DFT results

* orpiment (As₂S₃): rVV10 formation energy -0.25 eV per atom; vs observed: formation enthalpy = -85.8 kJ/mol, or -0.178 eV/atom (α, orpiment, 298.15 K)
* In₄C₃ (R3̄m, rhombohedral): r²SCAN formation energy 0.84 eV per atom
* SrGdO₄ (Cm, monoclinic): MACE-MPA-0 (machine-learned potential) formation energy -2.52 eV per atom
* InGa₅P₅Sb (P3m1, trigonal): r²SCAN+SOC formation energy -0.38 eV per atom
* ZrCu₂Ni₂Ga (Imm2, orthorhombic): r²SCAN formation energy -0.30 eV per atom
* Rb2NaIrO6 (Fm-3m): GGA-PBEsol formation energy -1.08 eV per atom
* TiW₂ (Cmme, orthorhombic): HSE (remark: doubtful: it includes the strain energy of another functional's geometry) formation energy 0.05 eV per atom
* SrPtAl₃ (I4mm, tetragonal): GGA-PBEsol formation energy -0.66 eV per atom
* Li₂AgBiCl₆ (R3, rhombohedral): GGA-PBEsol formation energy -1.25 eV per atom
* Ga₅BAs₆ (Pmm2, orthorhombic): r²SCAN+D3(BJ)-ATM formation energy -0.32 eV per atom
* HfGeO₄ (I4̄m2, tetragonal): GGA-PBEsol formation energy -2.57 eV per atom
* Fr₂AgYBr₂Cl₄ (I4/mmm, tetragonal): r²SCAN formation energy -2.08 eV per atom